Ga3Sr3N5 (P-1) by r2SCAN => smallest direct gap of the r2SCAN band structure underlying the model 1.91 eV